r2SCAN+rVV10 with independent particles and r2SCAN+rVV10's gap gives K3Au3BiSb (R3m) an independent-particle electronic dielectric constant of 12.40 and a difference in optical absorption threshold between polarizations of 0.57 eV.